Computed values

compound	system	theory	remark	segregation energy relative to a substitutional site in bulk Mo (negative = favorable segregation) [eV]
Ag in the Mo Σ17 (530)[001] symmetric tilt GB (bcc)	solute on the Mo site 0.5 Å away from the interface plane, boundary area of 0.87 nm² per solute atom	r²SCAN	this method missed its lab check	-0.88